Computed values

Compound; Symmetry; Case; Method; Remark; Result
Ge; Fd-3m; in tension along [221], other stresses relaxed; r2SCAN; -; minimum acoustic wave modulus ρv_min² (17.5% strain in tension) 6.2 GPa
bixbyite In2O3; Ia-3; interstitial O, net spin 1 μB at charge -1 and 0 μB at charge -2; DD-r2SCAN + one-dimensional multiphonon theory with HSE06 coupling; "one charge is never the lowest (negative U); such values missed their lab check badly, and real capture can be far faster"; direct nonradiative multiphonon electron capture cross section at T = 300 K, initial charge state -1 3.6e-18 cm²
a-InGaZnO (In:Ga:Zn = 1:2:1); -; O atom (neighbours Ga at 1.88 Å (which has 4 O), Zn at 2.01 Å (4 O), In at 2.16 Å (5 O), In at 2.49 Å (7 O)), undefected host, quenched structure no. 2, broadening width 1 eV, energies corrected to reproduce the experimental peak in ZnO; r2SCAN with half a core hole; "not checked against measurements; a learned potential made the glass"; "X-ray absorption cross-section σ at O K-edge peak 1 of 3 1.36 Mb; cross section at the 2nd of 3 maxima in the O K-edge NEXAFS 0.91 Mb; absolute height of the 3rd of 3 oxygen K-edge absorption peaks 0.40 Mb"
aqueous conversion of [ZnF(OH)(H2O)3] (trigonal bipyramidal, singlet) to [ZnF(OH)(H2O)2] (tetrahedral, singlet); -; water gained or lost referenced to the liquid; LC-ωPBE-D3(BJ)/SMD//B3LYP-D4 with no outer waters; not checked against measurements; ΔG° at 25 °C -10.4 kJ mol⁻¹
gallium zinc oxide (amorphous, 1 Ga per 1 Zn); -; "O atom (bonded to 1 Ga and 2 Zn; 3.77 Å from the defect) at an O vacancy (charge 0; the missing O was bonded to 1 Ga and 3 Zn; nearest metals Ga at 1.6 Å, Zn at 1.8 Å, Zn at 2.5 Å, Zn at 2.7 Å and Ga at 3.6 Å)"; HSE06 on r2SCAN geometries; "such values missed their lab check; a learned potential made the glass"; oxygen-17 quadrupolar coupling C_Q 5.41 MHz
Cu; Fm-3m; C-H pair (interstitial C and interstitial H), 108-site supercell, 5.08 Å apart, sharing no host neighbours, C beside 6 Cu, H beside 6 Cu; r2SCAN; -; "excess relaxation volume of the pair over the two separated defects combined 0.0 Å3; largest displacement among the host lattice atoms 0.12 Å; C Bader charge -0.93 e; shortest C-Cu interatomic distance 1.91 Å; H Bader charge -0.28 e; shortest H-Cu interatomic distance 1.81 Å"
N3≡Ga• dangling bond near the Si3N4/GaN polar-face interfaces; -; 0.6 Å into the GaN from interface 1, the Ga face, (0001), of GaN against Si3N4, total charge 0, reaction: Ga-H + H′2 → Ga-H′ + HH′; HSE06; "one path at one site in one model; not checked against measurements"; "barrier for the forward reaction 1.13 eV; activation energy of the reverse reaction 1.13 eV; ΔE = E_final − E_initial 0.00 eV"
gaseous SiCl2(C2H4); -; name: dichloro(ethylene)silicon; binary-encounter-Bethe (BEB) theory on Hartree-Fock orbitals with an ωB97M-V threshold; not checked against measurements; "peak electron-impact TICS 13.9 Å²; E(σ_max) for electron-impact ionization 71 eV"